DFT results

La2CuGaSe5 in Cmc21, Mg on Cu's site; HSE06 (remark: further charges may be stable); ε(+1/0) − E_v: 1.39 eV; E_c − ε(+1/0): 0.01 eV
monoclinic HfO2 in P21/c, C on O's site next to W on Hf's site; HSE06 (remark: C_O–W_Hf(+5) has rearranged away from the named sites; the host may rearrange around C_O–W_Hf(+4); C_O–W_Hf can rearrange into a lower defect); ε(+5/+4) − E_v: 2.06 eV; E_c − ε(+5/+4): 3.63 eV
Al₃SmPb₂O₈ in Pn-3m, vanadium-on-aluminum substitution; HSE06 (remark: further charges may be stable; The perfect crystal gains by a distortion that a defect or a carrier set off in another calculation, so it is probably unstable at 0 K, and these numbers are for the undistorted form; 4f levels left out); ε(+2/+1) − E_v: 1.87 eV; E_c − ε(+2/+1): 2.21 eV; ε(+1/0) − E_v: 3.02 eV; E_c − ε(+1/0): 1.05 eV
YCN₂F in P2₁/m, Hᵢ center; HSE06; ε(+1/-1) − E_v: 2.81 eV; E_c − ε(+1/-1): 1.75 eV
NaPrSe₂O₈ in P-1, V_Pr center; HSE06 (remark: 4f levels left out); ε(0/-1) − E_v: 1.37 eV; E_c − ε(0/-1): 4.41 eV; ε(-1/-3) − E_v: 2.16 eV; E_c − ε(-1/-3): 3.62 eV
SrZnSnP₂O₈ in P-1, Sb_Sn center; HSE06; ε(+1/-1) − E_v: 2.91 eV; E_c − ε(+1/-1): 1.62 eV
rutile GeO₂ in P4₂/mnm, Hᵢ-As_Ge; HSE06; ε(+2/0) − E_v: 2.99 eV; E_c − ε(+2/0): 0.75 eV
SmRbO₂ in R-3m, Cl_O center; HSE06 (remark: further charges may be stable; 4f levels left out); ε(+1/0) − E_v: 4.90 eV; E_c − ε(+1/0): 0.03 eV
SrMgNiH4 in P213, Sr vacancy; HSE06 (remark: further charges may be stable); ε(0/-1) − E_v: 0.82 eV; E_c − ε(0/-1): 1.98 eV; ε(-1/-2) − E_v: 1.30 eV; E_c − ε(-1/-2): 1.50 eV
Bi₄Mg₅Ba in P-3m1, V_Bi center, crystallographic site 2d, x/a = 1/3, y/b = 2/3, z/c = 0.4; HSE06; ε(+1/0) − E_v: 0.55 eV; E_c − ε(+1/0): 0.04 eV; ε(0/-1) − E_v: 0.59 eV; E_c − ε(0/-1): 0.00 eV
4H-SiC in P63mc, Mg on Si's site next to Mg on Si's site; HSE06 (remark: Mg_Si–Mg_Si can rearrange into a lower defect); ε(-2/-3) − E_v: 1.44 eV; E_c − ε(-2/-3): 1.70 eV
sulvanite NbCu₃S₄, Nbᵢ center; r2SCAN with HSE06 band edges; ε(0/-1) − E_v: 2.39 eV; E_c − ε(0/-1): 0.24 eV
ordered Cd₀.₂₅Zn₀.₇₅Se in P-4m2, Li_Zn center, Wyck. 2f, x/a = 0.5, y/b = 0.5, z/c = 0.26; r2SCAN+rVV10 with HSE06 band edges; ε(0/-1) − E_v: 0.10 eV; E_c − ε(0/-1): 2.01 eV
CdGeN₂ in I-42d, Hᵢ center; DD-RSH-CAM; ε(+1/0) − E_v: 2.23 eV; E_c − ε(+1/0): 0.02 eV
AlGa₂N₃ in Imm2, Si_Ga center; DD-RSH-CAM; ε(+1/0) − E_v: 4.29 eV; E_c − ε(+1/0): 0.04 eV
BaSr3F8 in Pm-3m, F vacancy; HSE06; ε(+1/0) − E_v: 7.02 eV; E_c − ε(+1/0): 1.60 eV; ε(0/-1) − E_v: 8.27 eV; E_c − ε(0/-1): 0.35 eV